formula  space group  case  theory  remark  result
(110)-oriented Ga<sub>2</sub>PSb surface  I-42d, tetragonal  t<sub>film</sub> = 12.3 Å  HISS  -  valence band maximum below the vacuum level 5.53 eV
PtNiSb4  P2/m  (110) surface, 9.5 Å film  DFT (PBEsol)  -  density of states within about 0.2 eV of the Fermi energy 0.288 states/eV per atom
Mg6In2N  Fm-3m  (111) surface, 15.3 Å film  r2SCAN meta-GGA  -  mean nearest-neighbour distance 2.369 Å; film thickness measured between the outermost atomic centers 13.33 Å; minimum atomic pair distance r<sub>min</sub> 2.151 Å
intermetallic Ta<sub>2</sub>WRu  Fm-3m, cubic  neutral Ru antisite on the W site, 32-atom supercell, referenced to the pure elements  optB88-vdW  doubtful: it includes the strain energy of another functional's geometry  E<sub>f</sub> -0.30 eV